{"formula": "cubic boron nitride (BN)", "sg": "#216", "case": "vacancy–carbon defect pair (VB–CN), charge 0, spin 1, about C3v symmetry, nucleus: N with 4 B at 1.56 to 1.58 Å, 2.47 Å from the atom with the most spin, mean of 3 alike", "xc": "HSE", "¹⁴N HFC principal value Aii (lowest in magnitude) [MHz]": 1.77, "principal component of A(¹⁴N) with the second-largest magnitude [MHz]": 1.80, "¹⁴N HFC tensor principal value of greatest magnitude [MHz]": 5.10, "core contribution to A_iso(¹⁴N) [MHz]": -0.99}
{"formula": "aluminum nitride (AlN)", "case": "scandium–carbon defect pair (ScAl–CN), charge 0, spin 1/2, about C3v symmetry, nucleus: N with 4 Al at 1.88 to 1.90 Å, 2.93 Å from the atom with the most spin, mean of 3 alike", "xc": "HSE", "¹⁴N HFC principal value Aii (lowest in magnitude) [MHz]": 3.66, "principal component of A(¹⁴N) with the second-largest magnitude [MHz]": 3.73, "¹⁴N HFC tensor principal value of greatest magnitude [MHz]": 11.1, "core contribution to A_iso(¹⁴N) [MHz]": -2.29}
{"formula": "gallium nitride (GaN)", "case": "lithium–germanium defect pair (LiGa–GeGa), charge 0, spin 1/2, about Cs symmetry, nucleus: N with 3 Ga at 1.94 Å, with the most spin", "xc": "HSE", "¹⁴N HFC principal value Aii (lowest in magnitude) [MHz]": -7.68, "principal component of A(¹⁴N) with the second-largest magnitude [MHz]": -7.68, "¹⁴N HFC tensor principal value of greatest magnitude [MHz]": 102, "core contribution to A_iso(¹⁴N) [MHz]": -37.1}
{"formula": "Si2N2O", "sg": "Cmc21", "case": "Sc on Si's site, charge +1, spin 1, about C1 symmetry, nucleus: N with 2 Si at 1.75 to 1.76 Å and 1 Sc at 2.17 Å, with the most spin", "xc": "HSE", "¹⁴N HFC principal value Aii (lowest in magnitude) [MHz]": -5.33, "principal component of A(¹⁴N) with the second-largest magnitude [MHz]": -6.22, "¹⁴N HFC tensor principal value of greatest magnitude [MHz]": 49.5, "core contribution to A_iso(¹⁴N) [MHz]": -18.5}
{"formula": "beta-silicon nitride", "sg": "#176", "case": "substitutional vanadium impurity at the silicon site, charge 0, spin 1/2, about Cs symmetry, nucleus: N with 3 Si at 1.73 to 1.74 Å, 4.22 Å from the atom with the most spin, mean of 2 alike", "xc": "HSE", "¹⁴N HFC principal value Aii (lowest in magnitude) [MHz]": 0.59, "principal component of A(¹⁴N) with the second-largest magnitude [MHz]": 0.61, "¹⁴N HFC tensor principal value of greatest magnitude [MHz]": 0.97, "core contribution to A_iso(¹⁴N) [MHz]": -0.02}